reaction cyclo[CH(Si)CHCHCHCH]* → (Cp)* + Si* on Si-terminated CoSi2(111) by rev-vdW-DF2 → transition-state Si–C bond length for the bond being broken 2.50 Å, ν‡ (magnitude of the imaginary frequency, fixed slab) 42 cm^-1, net Bader charge of the adsorbate at the transition state -0.21 e, zero-point vibrational energy correction to the forward reaction barrier -0.04 eV
the reaction cyclo[CH(SiI2)CHCHCHCH]* → (Cp)* + SiI2* on Ni-terminated δ-Ni2Si(100) (axes b < a < c) by rev-vdW-DF2 → transition-state Si–C bond length for the bond being broken 2.61 Å, ν‡ (magnitude of the imaginary frequency, fixed slab) 168 cm^-1, net Bader charge of the adsorbate at the transition state -0.15 e, zero-point vibrational energy correction to the forward reaction barrier -0.05 eV
dissociation step *Si(CH3)2(CHCH2) → *Si(CH3)(CHCH2) + *CH3 on the (111) facet of Cu by rev-vdW-DF2 → transition-state Si–C bond length for the bond being broken 3.48 Å, ν‡ (magnitude of the imaginary frequency, fixed slab) 22 cm^-1, net Bader charge of the adsorbate at the transition state -0.18 e, zero-point vibrational energy correction to the forward reaction barrier -0.10 eV
reaction Si(CH3)3(N(C(CH3)(NCH3))(CH3))* → Si(CH3)2(N(C(CH3)(NCH3))(CH3))* + CH3* on Ru(0001) by rev-vdW-DF2 → transition-state Si–C bond length for the bond being broken 1.99 Å, ν‡ (magnitude of the imaginary frequency, fixed slab) 184 cm^-1, net Bader charge of the adsorbate at the transition state -0.30 e, zero-point vibrational energy correction to the forward reaction barrier -0.03 eV
cyclo[CH(SiCl2)CHCHCHCH]* ⟶ (Cp)* + SiCl2* on CoSi(100) with mixed Co/Si termination by rev-vdW-DF2 → transition-state Si–C bond length for the bond being broken 2.56 Å, ν‡ (magnitude of the imaginary frequency, fixed slab) 148 cm^-1, net Bader charge of the adsorbate at the transition state -0.42 e, zero-point vibrational energy correction to the forward reaction barrier -0.02 eV